Calculated properties

PBEsol ΔSCF on r2SCAN+rVV10 geometries predicts that a surface N atom (bonded to 5 Ti, and to Ti of the adsorbate; level with the adsorbate-free surface's top heavy atom) beside intact adsorbed TiF4 on clean TiN(100) slab (surface coverage 0.86 nm⁻²) (remark: its lab check passed, but had no case like this) has a N 1s binding energy (referenced to the Fermi level, calibrated to one measured line) of 397.84 eV and a N 1s chemical shift referenced to the substrate's own N 1s line of 0.40 eV.

r2SCAN ΔSCF on r2SCAN+rVV10 geometries predicts that an N atom (bonded to 2 C and Al, and to Al of the surface; one of 3 alike) of intact adsorbed Al(NMe2)3 on bare α-Al2O3(0001) (coverage 0.73 per nm²) (remark: its lab check passed, but had no case like this; partly dissociated, with a bond stretched by over 18%) has a N 1s binding energy (referenced to the vacuum level of the adsorbate-free surface, calibrated to one measured line) of 403.81 eV.

r2SCAN ΔSCF on r2SCAN+rVV10 geometries predicts that an N atom (bonded to 2 C and Ti, and to Cu of the surface; one of 2 alike) of intact adsorbed Ti(NMe2)4 on bare Cu(111) (coverage 0.67 per nm²) (remark: its lab check passed, but had no case like this) has a N 1s binding energy (referenced to the Fermi level, calibrated to one measured line) of 398.40 eV.

PBEsol ΔSCF on r2SCAN+rVV10 geometries gives an N atom (bonded to H and 2 Si; donating an H bond to O) of intact adsorbed SiMe3(NHSiMe3) on pristine monoclinic HfO₂(001) (surface coverage 0.95 nm⁻²) (remark: its lab check passed, but had no case like this; the surface is metastable, as it has a lower form; at best metastable, as a reacted form is lower; a bond of the surface opens) a N 1s binding energy (referenced to the vacuum level of the adsorbate-free surface, calibrated to one measured line) of 402.91 eV.

PBEsol ΔSCF on r2SCAN+rVV10 geometries predicts that a surface N atom (bonded to H and 2 Si; donating an H bond to N; level with the adsorbate-free surface's top heavy atom) beside reacted acetic acid (split into C2H3O2 (on Si) and H (on N)) on bare (101̄0) β-Si₃N₄ (surface coverage 0.76 nm⁻²) (remark: its lab check passed, but had no case like this; other products may be lower) has a N 1s binding energy (referenced to the vacuum level of the adsorbate-free surface, calibrated to one measured line) of 403.29 eV and a N 1s chemical shift referenced to the substrate's own N 1s line of -0.37 eV.

r2SCAN ΔSCF on r2SCAN+rVV10 geometries gives an N atom (in a molecule with no bond to the surface; bonded to 2 H and C; accepting an H bond from O) of intact adsorbed ethylenediamine on α-cristobalite SiO2(101) with 4.9 single silanols per nm² (coverage 0.61 per nm²) (remark: its lab check passed, but had no case like this) a N 1s binding energy (referenced to the vacuum level of the adsorbate-free surface, calibrated to one measured line) of 405.85 eV.

PBEsol ΔSCF on r2SCAN+rVV10 geometries gives an N atom (bonded to 2 C and Hf) of intact adsorbed HfCp(NMe2)3 on clean Cu₂O(111) slab (surface coverage 0.81 nm⁻²) (remark: its lab check passed, but had no case like this; another termination may be more stable; the surface is metastable, as it has a lower form; partly dissociated, with a bond stretched by over 18%) a N 1s binding energy (referenced to the vacuum level of the adsorbate-free surface, calibrated to one measured line) of 403.14 eV.

r2SCAN ΔSCF on r2SCAN+rVV10 geometries predicts that a surface N atom (bonded to 5 Ta, and to Mo of the adsorbate; 0.6 Å below the adsorbate-free surface's top heavy atom) beside intact adsorbed MoOCl4 on distorted form of the adsorbate-free c-TaN(100) surface (surface coverage 0.65 nm⁻²) (remark: its lab check passed, but had no case like this; the thin slab distorts; the surface is metastable, as it has a lower form; partly dissociated, with a bond stretched by over 18%; the slab is probably too thin, so it may be 0.4 eV off; at best metastable, as a reacted form is lower) has a N 1s binding energy (referenced to the Fermi level, calibrated to one measured line) of 397.87 eV, a N 1s chemical shift referenced to the substrate's own N 1s line of -0.55 eV, a N 1s CLS in the initial-state approximation, relative to the substrate peak of -0.58 eV and a final-state term of ΔEB(N 1s) relative to the substrate peak of 0.03 eV.

LAK ΔSCF on r2SCAN geometries gives an N atom (bonded to 1 Hf at 2.15 Å and 4 Ta at 2.26 to 2.32 Å; 2.7 Å from the defect's centre; 1.0 Å outside the electrode's outer plane) at interstitial H (1.8 Å into the monoclinic HfO2(001) from the electrode's outer plane) in a stack of TaN–monoclinic HfO₂–TaN junction with all three layers (001)-oriented (remark: atoms' shifts narrowly missed their lab check; one small model of the interface; the stack has a lower, rebuilt form) a N 1s BE (vs. EF, calibrated to one measured line) of 397.38 eV and a N 1s BE shift vs. the mean BE inside the defect-free electrode of -0.26 eV.

PBEsol ΔSCF on r2SCAN+rVV10 geometries predicts that an N atom (bonded to 2 C and Al, and to Si of the surface; one of 2 alike) of intact adsorbed Al(NMe2)3 on adsorbate-free CoSi₂(111) cut to expose an intact Si-Co-Si sandwich layer (surface coverage 0.91 nm⁻²) (remark: its lab check passed, but had no case like this) has a N 1s binding energy (referenced to the Fermi level, calibrated to one measured line) of 399.14 eV.